First-principles data

(OH + H)/Si(100)-(2×1) (one pair per dimer, all OH on one side of the row), O atom (in O2S; bonded to S, and to Si of the surface; one of 2 alike) of reacted SO2 (inserted into a surface Si-Si bond), surface coverage 0.85 nm⁻² / PBEsol ΔSCF on r2SCAN+rVV10 geometries (remark: not checked against measurements; the surface is metastable, as it has a lower form; other products may be lower) / O 1s core-level shift (CLS) from the line of O bound to S in gas-phase SO2 -3.28 eV
V2N (#162), vanadium-site Mo, chemical potentials bounded by the elemental phases or spontaneous vacancy formation, competing compounds not considered / optB86b-vdW on r2SCAN geometries (remark: not checked against measurements) / heat of solution of bulk molybdenum at the V-rich limit 1.09 eV / heat of solution of bulk molybdenum at the N-rich limit -0.55 eV
tetragonal PbTiO3 (#99), Pd at an interstitial site / DD-RSH-CAM (remark: a lower state may be missing; less sure for a partly filled d or f shell; this method missed its lab check) / (2+/+) level relative to the valence band maximum 2.29 eV / (2+/+) level's depth below the conduction band minimum 1.57 eV / (+/0) level relative to the valence band maximum 2.67 eV / (+/0) level's depth below the conduction band minimum 1.19 eV
bare cubic TaN(100), distorted, Si atom (bonded to H and 3 Cl, and to Ta of the surface) of intact adsorbed SiHCl3, coverage 0.65 per nm² / r2SCAN ΔSCF on r2SCAN+rVV10 geometries (remark: not checked against measurements; the thin slab distorts; the surface is metastable, as it has a lower form; partly dissociated, with a bond stretched by over 18%; the slab is probably too thin, so it may be 0.4 eV off; at best metastable, as a reacted form is lower) / ΔBE(Si 2p3/2) vs. Si bonded to H and 3 Cl in SiHCl3(g) (adsorbate-free surface work function added) -5.00 eV / initial-state part of the Si 2p3/2 shift (relative to Si bonded to H and 3 Cl in gaseous SiHCl3, after adding the adsorbate-free surface's work function) -1.76 eV / final-state (screening) part of the Si 2p3/2 shift (relative to Si bonded to H and 3 Cl in gaseous SiHCl3, after adding the adsorbate-free surface's work function) -3.24 eV
zinc blende ZnS, Pd at an interstitial site, minimum-energy geometry along the jump path / DFT-PBEsol (remark: not checked against measurements) / diagonal component of the isotropic elastic dipole tensor, P11 = P22 = P33 (charge state 0, positive for lattice expansion) 4.9 eV
the gas-phase ion-pair formation e⁻ + GaMe3(OMe2) → GaMe2(OMe2)⁺ + CH3⁻ + e⁻ / CCSD(T)//ωB97X-D3(BJ) (remark: not checked against measurements) / 0 K thermochemical threshold energy 8.17 eV
single Sc-for-Co substitution 2.1 Å under the mixed Al–Co termination of CoAl(110) / rev-vdW-DF2 (remark: run without spin, though it may be magnetic) / signed vertical distance of Sc above the clean slab's top atoms -1.70 angstrom / shift of Sc from its lattice site 0.45 angstrom / minimum Sc–Co interatomic distance 2.48 angstrom / minimum Sc–Al interatomic distance 2.62 angstrom / Bader charge on Sc 1.11 e / maximum atomic displacement d_max in the host 0.55 angstrom
CH3OH adsorbed on Rh(111) precovered with 1.3 hfac per nm², 1.57 nm² cell, hfac: hexafluoroacetylacetonate / optB88-vdW//rev-vdW-DF2 (remark: the same calculation in rev-vdW-DF2 missed its lab check on clean surfaces) / adsorption energy ΔE_ads (exothermic negative) -1.23 eV